First-principles data

Crystal	System	Theory	d_min(Se_ads···Ru_surf), nonbonded [Å]	Largest Se-H bond length change, adsorbed minus free molecule [Å]
H2Se on Ru(0001)-(1×1)-H with H in fcc hollow sites	molecular adsorbate, areal density 0.99 nm⁻²	r²SCAN+rVV10	4.04	0.005